Simulation summary

Q: What does r²SCAN give for S substituting for Se in CdInAlSe4 (space group I-4) (1 in 20)?
A: The calculated widest gap near the Fermi level is 1.931 eV and the calculated gap between filled and empty levels is 1.931 eV.

Q: What does r²SCAN give for indium on the aluminum site (InAl) in double perovskite strontium aluminum niobate (1 of 4 replaced)?
A: The calculated widest gap near the Fermi level is 3.554 eV and the calculated gap between filled and empty levels is 3.554 eV.

Task: estimate the GW (G₀W₀@HSE06) result for RbScHgF6 (space group P312).
Answer: calculated widest gap near the Fermi level 7.626 eV and calculated gap between filled and empty levels 7.626 eV

Q: What does DD-r²SCANH give for a neutral hafnium interstitial (Hfᵢ) in Hf₂ZrTiO₈ (space group P4̄2m) (simulation box of 24 atoms)?
A: The calculated widest gap near the Fermi level is 3.221 eV and the calculated gap between filled and empty levels is 1.535 eV.